Computed values

- Ba2TiPbO6 [Fm-3m]: GLLB-SC computed electronic band gap 3.25 eV
- tetragonal Ga2 In1 N3 [I4̄m2, #119], +1% [001] uniaxial strain: PBE0@PBE computed electronic band gap 2.39 eV